DFT results

Crystal, Space group, System, Method, Remark, Result
freestanding (101)-oriented tetragonal HfO₂ (P42/nmc) thin film with a thickness of 6 cation layers, -, "In one cation layer below the outermost, 2 In-for-Hf substitution and 1 missing O per 45 Å² cell, nothing adsorbed, axes of the 3.6 × 3.6 × 5.2 Å cell", r2SCAN on r2SCAN+rVV10 geometries, the same calculation in r2SCAN+rVV10 missed its lab check; the doped film is only metastable; the doped film is only metastable with the dopants in the middle, segregation energy from the film's middle (negative if favorable) -0.824 eV per In
cluster of 2 ruthenium atoms on the (101) face of α-cristobalite SiO₂ bearing 4.9 NH₂ groups per square nanometer, -, energetically best mounded or standing shape, r2SCAN+rVV10, "the surface is metastable, as it has a lower form", "minimum Ru–Ru distance within the cluster 2.18 Å; distance to the nearest surface N atom 2.16 Å; Q_Bader of the cluster -0.10 e; net spin magnetization of the cluster by Hirshfeld partitioning 4.0 μ_B; cluster–support adhesion energy, E_adh (gas-phase cluster fixed in the adsorbed geometry as reference, positive for binding) 2.10 eV"
alpha-Si₃N₄, -, "Fe_Si, Wyckoff 6c, CN = 4 (N), d_avg = 1.74 Å", DFT (r2SCAN), -, Bader charge of the Fe atom in charge state +2 1.58 e; Bader charge of the Fe atom in charge state 0 1.62 e; Bader charge of the Fe atom in charge state -1 1.60 e; Bader charge of the Fe atom in charge state -2 1.26 e
"hydroxylated MgO(111), 13.1 bridging OH/nm²", -, "reaction OH* + aniline → NHPh* + H2O (surface group's replacement), lateral cell area of 0.91 nm²", r2SCAN+rVV10, not checked against measurements, ΔE_ads before reaction (negative if bound) -0.59 eV
Ca₃Rh₈B₆, Fmmm, "relaxed using the r2SCAN functional, a the shortest axis and c the longest", hybrid DFT (HSE06), -, Fermi velocity averaged over the Fermi surface 5.92 ×10⁵ m/s
"Cu₂O(100) surface bearing 5.6 bridging OH groups per nm², representing the native oxide of copper", -, "reaction O-H* + HfCp(NMe2)3 → O-Hf(C5H5)(NMe2)2* + HNMe2 (HfCp(NMe2)3 = (cyclopentadienyl)tris(dimethylamido)hafnium), slab cell with a surface area of 1.43 nm²", rev-vdW-DF2//r2SCAN+rVV10, r2SCAN+rVV10 missed its lab check on barriers, transition-state energy relative to the adsorbed state 0.26 eV; ΔE‡ relative to the separated reactants -0.70 eV
bulk MgF2, P42/mnm, "etch reaction MgF2(s) + DME(g) → MgF2(DME)(g) (DME = 1,2-dimethoxyethane)", RPBE//r2SCAN+rVV10, only r2SCAN+rVV10 has a lab check's verdict, energy of the overall reaction per atom removed 1.85 eV
the reaction CH3C(CH2)NC(CH3)N* → CH3C(CH2)N* + CH3CN* on Cu(111), -, -, r2SCAN+rVV10//rev-vdW-DF2, the same calculation in rev-vdW-DF2 missed its lab check, "intrinsic activation energy of the surface step, from the adsorbed reactant 1.05 eV"
the gas-phase ion-pair formation e⁻ + MnH(CO) → MnH⁻ + CO⁺ + e⁻, -, -, B2GP-PLYP-D3(BJ)//ωB97X-D3(BJ), not checked against measurements; spin-contaminated, minimum energy thermochemically required for the reaction at 0 K 13.77 eV
Mg (single atom) / free-standing pristine 1L 1H-WSe₂, -, -, RPBE on r2SCAN+rVV10 geometries, the same calculation in r2SCAN+rVV10 missed its lab check, "binding strength at the deepest site, measured from the isolated atom (positive if bound) -0.05 eV; saddle-point energy for permeation relative to the free atom 4.46 eV"
bare Mo(110), -, "surface Mo atom (bonded to 10 Mo, and to N of the adsorbate; 0.1 Å above the adsorbate-free surface's top heavy atom; one of 2 alike) beside intact adsorbed SiMe2(NMe2)2, coverage 0.89 per nm²", RPBE ΔSCF on r2SCAN+rVV10 geometries, "its lab check passed, but had no case like this; at best metastable, as a reacted form is lower", "binding energy of the Mo 3d5/2 photoemission line (zero at the Fermi level, calibrated using one measured line) 227.77 eV; Mo 3d5/2 relative binding energy (substrate line set to zero) -0.13 eV"
thermal ALD of Ir on Ir(111) using Ir(EtCp)(COD) and H₂O, -, "doses: 10 Pa for 2 s then 100 Pa for 10 s, with 5 s purges, cod: 1,5-cyclooctadiene", a mean-field microkinetic model on rev-vdW-DF2 (worse than guessing on published processes), "this model missed its lab check; the model has no sink for the precursor's carbon, so any that stays limits growth; no growth of Ir, with solid C favoured; that may be false, as this functional puts deposition too far uphill", net growth per cycle of iridium at a deposition temperature of 100 °C 0.00 atoms/nm²; net growth per cycle of iridium at a deposition temperature of 200 °C 0.00 atoms/nm²; net growth per cycle of iridium at a deposition temperature of 300 °C 0.00 atoms/nm²
amorphous In-Ga-Zn oxide (In:Ga:Zn = 10:1:1), -, "In atom (bonded to 5 O; 2.63 Å from the defect) at an O vacancy holding one H (charge -1; as H on metal; the missing O was bonded to 4 In; nearest metals In at 2.2 Å, In at 2.4 Å, In at 2.5 Å, In at 2.6 Å and In at 2.6 Å)", DFT (r2SCAN), "not checked against measurements; a learned potential made the glass; it may ionize in a larger cell; metals trap two of the electrons, and in HSE06 such forms are almost never as stable as charge +1; without the cell's charged background, about 0.2 eV higher per unit of positive charge; with the core hole its sign may differ", initial-state In 1s core-level binding energy shift relative to the In average in the defect-free film 0.14 eV; initial-state ΔBE(In 1s) vs. the same atom without the defect 0.10 eV
the gas-phase dissociative electron attachment e⁻ + Ta(NtBu)(NH2)2 → Ta(NtBu)(NH2)⁻ + NH2, -, -, ωB97M-V//ωB97X-D3(BJ), not checked against measurements, minimum energy thermochemically required for the reaction at 0 K 3.71 eV
bare RuAl(110), -, "surface Ru atom (bonded to H, 6 Al and 4 Ru, and to S of the adsorbate; 0.2 Å above the adsorbate-free surface's top heavy atom) beside reacted EtSH (split into C2H5S (on Ru) and H (on Ru)), coverage 1.00 per nm²", r2SCAN+rVV10, other products may be lower, Ru–H bond length 1.78 Å; smallest bond length d(Ru–Al) 2.61 Å; longest Ru–Al bond length 2.73 Å; shortest Ru-Ru bond distance 2.96 Å; maximum Ru–Ru bond length 3.11 Å; Ru–S bond length to the adsorbate 2.31 Å
[Rh(OH)₃(H₂O)₃] in water, -, S = 0 state in an octahedral environment, B3LYP-D4/C-PCM with no outer waters, -, d(Rh–OH) 1.982 Å; rhodium–water bond length 2.151 Å
the gas-phase dissociative ionization e⁻ + CuCp2 → CuCp⁺ + Cp + 2 e⁻, -, -, B2GP-PLYP-D3(BJ)//ωB97X-D3(BJ), not checked against measurements, minimum energy thermochemically required for the reaction at 0 K 9.05 eV
Pt, Fm-3m, "free-standing 0.39 nm thick (100) film, 2 atomic layers", RPBE on rescaled PBEsol geometries, -, Fermi-level DOS per atom 2.29 states/(eV atom)
"monoclinic HfO₂(001) after amination, with bridge-bonded NH₂ at 3.8 nm⁻² and bridge-bonded OH at 3.8 nm⁻²", -, "Mo atom (in ClMoO2; bonded to 2 O and Cl, and to 2 O and N of the surface) of the adsorbed product of the step N-H* + MoO2Cl2 → N-MoO2Cl* + HCl, adsorbed at a surface density of 0.95 × 10¹⁴ per cm²", r2SCAN on r2SCAN+rVV10 geometries, "the surface is metastable, as it has a lower form; the product may have lower forms", Q_Bader of Mo (ground state) 2.61 e
"MFM capacitor at 0 V (ferroelectric: tetragonal P4mm KNbO₃ (001), both electrodes: Pd (001))", -, "17 cation planes thick, ending in NbO2, fcc Pd strained to fit the film, abrupt single-domain model, planes counted from the interface that the polarization points away from", r2SCAN+rVV10, not checked against measurements, "layer-projected DOS at the Fermi energy, cation layer 1 0.11 per eV per cation; layer-projected DOS at the Fermi energy, cation layer 2 0.0054 per eV per cation; layer-projected DOS at the Fermi energy, cation layer 3 0.016 per eV per cation; layer-projected DOS at the Fermi energy, cation layer 4 0.00026 per eV per cation; layer-projected DOS at the Fermi energy, cation layer 5 0.011 per eV per cation; layer-projected DOS at the Fermi energy, cation layer 6 0.00034 per eV per cation"
gaseous SiCl3(NCO), -, name: trichloro(isocyanato)silane, binary-encounter-Bethe (BEB) theory on Hartree-Fock orbitals with an ωB97M-V threshold, not checked against measurements, total electron-impact ionization cross section at the peak 14.6 Å²; energy of the electron-impact ionisation cross-section maximum 80 eV
bulk SiGe (F-43m) in which 0.926% of the germanium sites are occupied by boron (impurity density 2.2×10²⁰ cm⁻³), -, "chemically ordered alloy, periodic neutral impurities, r2SCAN lattice of the undoped host, spin-orbit coupling neglected", DFT (r2SCAN), not checked against measurements, "shift of the valence band maximum on doping, referenced to the host atomic cores 0.020 eV; spectral weight retained by the valence band edge 100 %; atom-projected weight of B at the valence band edge E_V 0.6 %; ΔE_C on doping (host-core aligned) 0.014 eV; spectral weight retained by the conduction band edge 100 %; projection of the CBM state onto B 0.1 %"
amorphous InGaZnO4, -, "O atom (bonded to 1 In, 1 Ga and 2 Zn; 3.17 Å from the defect) at interstitial H (charge -1; as H on metal; nearest metals Zn at 1.6 Å, In at 2.1 Å, Zn at 2.8 Å, In at 3.0 Å and Ga at 3.3 Å)", HSE06 on r2SCAN geometries, such values missed their lab check; a learned potential made the glass; usually not the lowest form at this charge, ¹⁷O C_Q 3.74 MHz
reaction Ru(Me-amd)* → Ru* + Me-amd* on Ru/Si-terminated CsCl-type RuSi(110), -, "Me-amd: N,N'-dimethylacetamidinate", rev-vdW-DF2, -, Ru-N bond length in the transition state (breaking bond) 3.23 Å; magnitude of the imaginary frequency at the transition state in the rigid-slab approximation 65 1/cm; transition-state net Bader charge of the adsorbate -1.14 e; ΔZPE‡ (forward) 0.04 eV